Calculations on KNaPaTe3 (space group No. 11) with r2SCAN+rVV10 yield a principal EFG component V_zz at the K site of -0.89 ×10²¹ V/m², an asymmetry parameter η of the K EFG tensor of 0.52, an absolute value of the nuclear quadrupole coupling constant of potassium of 1.29 MHz, a highest nuclear quadrupole resonance frequency of potassium of 0.676 MHz, a principal EFG component V_zz at the Na site of -0.086 ×10²¹ V/m² and an asymmetry parameter η of the Na EFG tensor of 0.73.